optB88-vdW run on W-Al compound WAl5 (space group P6322, hexagonal), neutral W-site vacancy, 48-atom simulation cell, W-rich chemical potentials (remark: doubtful: it includes the strain energy of another functional's geometry) finished: defect formation enthalpy ΔHf = 2.3 eV
MACE-MPA-0 (machine-learned potential) run on ordered K0.5Li0.5Ti2O4 (space group F-43m, cubic), neutral O-site vacancy (4-fold site), 28 atoms per supercell, pure elements as reference finished: defect formation enthalpy ΔHf = 5.4 eV
DFT-PBE run on yttrium lutetium chloride YLuCl6 (space group P-6, hexagonal), neutral Cl-site vacancy (next to 8 Cl, 2 Lu and 1 Y), 24 atoms per supercell, pure elements as reference (remark: doubtful: it includes the strain energy of another functional's geometry) finished: defect formation enthalpy ΔHf = 4.3 eV
DFT (LDA) run on Si (space group R-3m, rhombohedral), neutral Cu in an interstitial position, (111) biaxial strain ε = -2%, 32-atom cell, relative to the pure elements finished: defect formation enthalpy ΔHf = 1.6 eV
PET-MAD-S 1.6 (machine-learned potential) run on ordered Sn0.25Ge0.75 (space group P3m1, trigonal), neutral Sn-site vacancy (site 2 of 2), 32-atom simulation cell, Sn-rich chemical potentials finished: defect formation enthalpy ΔHf = 0.3 eV
DFT-PBEsol run on Ba5Ge3 (space group P4/ncc), neutral Ge vacancy (next to 1 Ge), 32-atom cell, Ba-rich finished: defect formation enthalpy ΔHf = 0.3 eV
DFT (r2SCAN) run on YPtGa3 (space group I-4m2), neutral Pt-on-Ga antisite (5-fold site), 25-atom cell, from the pure elements finished: defect formation enthalpy ΔHf = -0.4 eV
DFT-PBEsol run on cubic perovskite O3SrTi, neutral O-site vacancy, 40 atoms per supercell, pure elements as reference finished: defect formation enthalpy ΔHf = 5.4 eV
PET-MAD-S 1.6 (machine-learned potential) run on tantalum tungsten sulfide TaWS4 (space group P-6m2, hexagonal), neutral F in an interstitial position, 24 atoms per supercell, pure elements as reference (remark: doubtful: it includes the strain energy of another functional's geometry) finished: defect formation enthalpy ΔHf = -0.2 eV
DFT (LDA) run on molybdenum tantalum sulfide MoTaS4 (space group P-6m2, hexagonal), neutral Cu in an interstitial position, 24 atoms per supercell, pure elements as reference (remark: doubtful: it includes the strain energy of another functional's geometry) finished: defect formation enthalpy ΔHf = -0.2 eV
DFT (LDA) run on KLi2PS4 (space group I-42m, tetragonal), neutral Li on the P site, 32 atoms per supercell, pure elements as reference finished: defect formation enthalpy ΔHf = 3.3 eV
DFT (LDA) run on ordered Sn0.1Si0.4Ge0.5 (space group Cm, monoclinic), neutral Ge-site vacancy (site 3 of 5), 30 atoms per supercell, pure elements as reference finished: defect formation enthalpy ΔHf = 2.1 eV
SevenNet-l3i5 (machine-learned potential) run on O8Si3Ti (space group Cmmm, orthorhombic), neutral O-site vacancy (site 2 of 3), 24 atoms per supercell, pure elements as reference finished: defect formation enthalpy ΔHf = 5.3 eV
DFT (r2SCAN) run on titanium hafnium molybdenum carbide Ti2HfMoC4 (space group P2/m, monoclinic), neutral Hf on the Mo site, 32 atoms per supercell, pure elements as reference (remark: doubtful: it includes the strain energy of another functional's geometry) finished: defect formation enthalpy ΔHf = -2.0 eV
DFT (r2SCAN) run on monoclinic HfO2, neutral O-site vacancy (3-fold site), 24-atom simulation cell, Hf-rich chemical potentials finished: defect formation enthalpy ΔHf = 1.2 eV
revTPSS run on B2NP (space group P3m1, trigonal), neutral B-site vacancy (3-fold site), 36 atoms per supercell, pure elements as reference (remark: doubtful: it includes the strain energy of another functional's geometry) finished: defect formation enthalpy ΔHf = -0.2 eV